tetragonal TbZnSn$_2$ in P4/nmm, #129; r²SCAN; electron occupation of the 5d subshell per terbium atom 2.5; centroid of the occupied Tb 5d PDOS (E$_F$ = 0) -2.32 eV; electron occupation of the 3d subshell per zinc atom 10; centroid of the occupied Zn 3d PDOS (E$_F$ = 0) -7.74 eV; electron occupation of the 5s subshell per tin atom 1.5; centroid of the occupied Sn 5s PDOS (E$_F$ = 0) -7.35 eV